We ran PET-MAD-S 1.6 (machine-learned potential) on Mg6Pd8SbAs in P2/m ((001)-plane biaxial strain: +1%) and found that its energy relative to the unstrained cell is 1.806 meV/atom and its mean in-plane stress, positive in tension is 1.801 GPa.

When Ca2H3Br in P-3m1 (uniaxially strained by +0.8% along [0001]) is calculated with DFT (PBEsol), the energy relative to the unstrained cell is 0.234 meV/atom and the uniaxial stress, positive in tension is 0.648 GPa.